DFT results

formula & space group & method & result \\
\hline
La8Si7Ge & Cm & DFT-r2SCAN & density 5.502 g/cm³; mean distance to the closest neighbouring atom 2.835 Å; lattice parameter a 12.20 Å; b 8.012 Å; unit-cell parameter c 9.203 Å; conventional-cell β 112.1 deg \\
indium aluminum selenide InAl$_{2}$Se$_{3}$ & C2/m & HSE06+D3 & density 4.128 g/cm³; mean distance to the closest neighbouring atom 2.463 Å; lattice parameter a 17.77 Å; b 3.797 Å; unit-cell parameter c 10.05 Å; conventional-cell β 105.7 deg \\
intermetallic FeRu$_{3}$Al$_{12}$ & Amm2 & DFT-HSE06 & density 4.269 g/cm³; mean distance to the closest neighbouring atom 2.403 Å; lattice parameter a 6.478 Å; b 9.062 Å; unit-cell parameter c 9.050 Å; average nearest-neighbor distance around Fe (CN = 9) 2.457 Å \\
Cs$_{2}$Rh$_{2}$SeS$_{3}$ & Cm & DFT-HSE06 & density 5.853 g/cm³; mean distance to the closest neighbouring atom 2.657 Å; lattice parameter a 15.09 Å; b 3.766 Å; unit-cell parameter c 6.524 Å; conventional-cell β 98.06 deg \\
intermetallic FePtPd$_{6}$Ni$_{8}$ & Cmmm & DFT-r2SCAN & density 11.05 g/cm³; mean distance to the closest neighbouring atom 2.570 Å; lattice parameter a 5.352 Å; b 14.25 Å; unit-cell parameter c 5.355 Å; average nearest-neighbor distance around Pt (CN = 12) 2.630 Å \\
intermetallic Ba$_{3}$Zn$_{11}$ & Immm & DFT-PBEsol & density 6.448 g/cm³; mean distance to the closest neighbouring atom 2.759 Å; lattice parameter a 4.543 Å; b 9.378 Å; unit-cell parameter c 13.67 Å; average nearest-neighbor distance around Ba (CN = 17) 3.420 Å \\
ZrRu & Cmcm & DFT-r2SCAN & density 9.063 g/cm³; mean distance to the closest neighbouring atom 2.684 Å; lattice parameter a 3.239 Å; b 19.23 Å; unit-cell parameter c 4.525 Å; average nearest-neighbor distance around Ru (CN = 11) 2.918 Å \\
RuWNiCuAl$_{4}$ & Fmm2 & DFT-r2SCAN & density 7.978 g/cm³; mean distance to the closest neighbouring atom 2.510 Å; lattice parameter a 6.383 Å; b 11.55 Å; unit-cell parameter c 11.63 Å; average nearest-neighbor distance around Ru (CN = 14) 2.782 Å \\